DFT results

At the r2SCAN+rVV10 level, the neutral point defect Ca_Co in CaLaCo4 (F-43m, No. 216) (24-atom cell, μ_i = μ_i(pure element)) shows an E_form of 1.9 eV.
According to r²SCAN, the (001) surface of CsHg2GaSe4 (I222) (13.7 Å film) has an electron affinity of 3.9 eV.